Simulation summary

| formula | symmetry | functional | ΔE(VB1–VB2) [eV] |
|---|---|---|---|
| CH$_{5}$N$_{5}$O | Fdd2, No. 43 | r2SCAN+rVV10 | 0.00 |
| RaSrMgWO$_{6}$ | F-43m, No. 216 | r²SCAN | 0.00 |
| Ca₄ErO(BO₃)₃ | Cm, #8 | r²SCAN | 0.13 |
| KLiZrCl$_{6}$ | P-31c, No. 163 | r2SCAN+rVV10 | 0.00 |
| C$_{6}$H$_{5}$BrN$_{2}$ | P2$_{1}$/c, No. 14 | r2SCAN+rVV10 | 0.00 |
| C$_{9}$H$_{10}$N$_{4}$O$_{2}$S | P-1, No. 2 | r2SCAN+rVV10 | 0.21 |
| YAcGeO$_{5}$ | C2/c, No. 15 | r²SCAN | 0.16 |
| KNaZrSe3 | C2/c | r2SCAN+rVV10 | 0.01 |
| Cs3Pb2Br4Cl3 | Imm2 | r2SCAN+rVV10 | 0.31 |
| SrGeS$_{2}$ | Pm, No. 6 | r²SCAN | 1.79 |
| CaZrO$_{3}$ | I4/mcm, No. 140 | r²SCAN | 0.00 |
| CsRb2Br3 | P-3m1 | r2SCAN+rVV10 | 0.00 |
| Cs₂ZnGeS₄ | Fddd, #70 | r2SCAN+rVV10 | 0.00 |
| C$_{11}$H$_{13}$F$_{3}$O$_{7}$ | P2$_{1}$, No. 4 | r2SCAN+rVV10 | 0.00 |
| CsCu2SbCl6 | R-3 | r2SCAN+rVV10 | 0.00 |
| Bi$_{2}$O$_{2}$(SO$_{4}$) | C2/c, No. 15 | r²SCAN | 0.27 |
| CsKGeBr4 | I4mm | r2SCAN+rVV10 | 1.78 |
| Al3O3(PO4) | R3m | r²SCAN | 0.08 |
| RbTl(HF2)2 | I422 | r²SCAN | 1.89 |
| BaSrSnO$_{4}$ | Cmcm, No. 63 | r²SCAN | 0.00 |
| Pr2Te4O11 | C2/c | r²SCAN | 0.14 |
| C$_{14}$H$_{12}$N$_{2}$O$_{4}$Pb | P-1, No. 2 | r2SCAN+rVV10 | 0.01 |
| Sr2CaMoO6 | C2/m | r²SCAN | 0.08 |
| CsY(SeO$_{3}$)$_{2}$ | Pa-3, No. 205 | r²SCAN | 0.32 |
| Mg$_{4}$TiN$_{4}$ | P-1, No. 2 | r²SCAN | 0.09 |
| Cs$_{2}$Pt(IO$_{3}$)$_{6}$ | R-3, No. 148 | r²SCAN | 0.01 |
| Na$_{2}$Sr$_{3}$CeS$_{6}$ | C2/m, No. 12 | r2SCAN+rVV10 | 0.00 |
| Ba2Zn2P3 | C2/m | r2SCAN+rVV10 | 0.58 |
| B2CS | I-42d | r²SCAN | 0.00 |
| ZnTiF$_{6}$ | R-3, No. 148 | r²SCAN | 0.00 |
| Ba$_{3}$Sc$_{4}$O$_{9}$ | R-3m, No. 166 | r²SCAN | 0.10 |
| Ca3P2 | P-3m1 | r2SCAN+rVV10 | 0.73 |